h-BN, C-vacancy pair (C_N–Va_N), at the measured lattice, charge +1, spin 1/2, about Cs symmetry, nucleus: B with 2 N at 1.43 to 1.44 Å and 1 C at 1.51 Å, 1.51 Å from the atom with the most spin by PBEsol on HSE06 geometries -> isotropic ¹¹B hyperfine coupling constant -15.1 MHz, dipolar hyperfine coupling T of ¹¹B (A∥ = a_iso + 2T) -1.50 MHz, nuclear quadrupole coupling constant of ¹¹B 3.90 MHz, atomic spin population (Voronoi partitioning) 0.024 electrons